DFT (r2SCAN) run on WC-type TaAs finished: shear modulus = 113 GPa, Young's modulus of elasticity = 282 GPa